Calculated properties

Calculations on orthorhombic AcBr₂I [Cmcm, orthorhombic] (+3% uniaxial strain along [010]) with PBEsol yield an εs of 10.1. Calculations on hexagonal Na₃Ba₃P₂Sb [P-62m, hexagonal] with r2SCAN (remark: doubtful) yield an εs of 19.8. With LDA, we obtain for hexagonal RbScTe₂ [P6₃/mmc, hexagonal] (remark: doubtful) an εs of 16.4. Calculations on monoclinic InTaO₄ [C2/m, monoclinic] with PBEsol yield an εs of 11.7.